Computed values

According to r²SCAN, interstitial O in amorphous InGaZnO4 of low density (5.53 g/cm³) (at a site where it rests at charge 0 as a peroxide ion, with O bonded to Ga at 1.86 Å, and O bonded to Zn at 2.12 Å, Zn at 2.14 Å, In at 2.22 Å) (remark: a learned potential made the glass; not checked against measurements, and a related check on crystals missed; a single hole may be bound too weakly; one site in one model) has a (0/-) CTL below the CBM of 0.27 eV, a (-/2-) CTL below the CBM of 0.80 eV, a (0/-) CTL above the VBM of 1.22 eV and a (-/2-) CTL above the VBM of 0.69 eV.

At the RPBE//rev-vdW-DF2 level, breakdown of H2 already adsorbed on mixed cobalt/silicon-terminated CoSi2(110) into 2 adsorbed hydrogen atoms shows an ETS − EIS, with the adsorbed reactant as initial state of 0.24 eV and an ETS relative to the gas-phase reactant of 0.02 eV.